Calculations on an unsupported 5-cation-layer Hf<sub>0.5</sub>Zr<sub>0.5</sub>O<sub>2</sub> (111) slab cleaved from the monoclinic P21/c phase (5 H<sub>2</sub>O adsorbed on each side of the slab per 49 Å² cell, alternating Hf and Zr cation planes) with r²SCAN+rVV10 (remark: not checked against measurements; some molecules are loosely bound and turn easily; sensitive to the arrangement of H) yield an average bond length in cation layer 1 from the surface with the higher vacuum level of 2.138 Å, an average bond length in cation layer 2 from the surface with the higher vacuum level of 2.131 Å, an average bond length in cation layer 3 from the surface with the higher vacuum level of 2.133 Å, an average bond length in cation layer 4 from the surface with the higher vacuum level of 2.131 Å and an average bond length in cation layer 5 from the surface with the higher vacuum level of 2.139 Å.

With r²SCAN+rVV10, we obtain for a Pca2_1 ZrO<sub>2</sub> (010) slab in vacuum (6 cation layers) (c-axis polarization, 1 NH<sub>3</sub> added to each side of the slab, in-plane cell area 27 Å²) (remark: not checked against measurements) an average bond distance in metal layer 1 counting inward from the surface (mean of top and bottom) of 2.122 Å, an average bond distance in metal layer 2 counting inward from the surface (mean of top and bottom) of 2.146 Å and an average bond distance in metal layer 3 counting inward from the surface (mean of top and bottom) of 2.153 Å.

Calculations on an unsupported 5-cation-layer HfO<sub>2</sub> (100) slab cleaved from the monoclinic P21/c phase (pristine surface) with r²SCAN+rVV10 (remark: not checked against measurements) yield an average bond length in cation layer 1 from the surface with the higher vacuum level of 2.074 Å, an average bond length in cation layer 2 from the surface with the higher vacuum level of 2.121 Å, an average bond length in cation layer 3 from the surface with the higher vacuum level of 2.124 Å, an average bond length in cation layer 4 from the surface with the higher vacuum level of 2.140 Å and an average bond length in cation layer 5 from the surface with the higher vacuum level of 2.043 Å.